formula, space group, system, method, volume [Å³ per atom]
Pd2SnPtTe4, No. 6, 1:1 superlattice, PET-OMAD-S (machine-learned potential), 23.5
Co2Ir2NiCu3, No. 3, 1:1 superlattice, MACE-MPA-0 (machine-learned potential), 12.4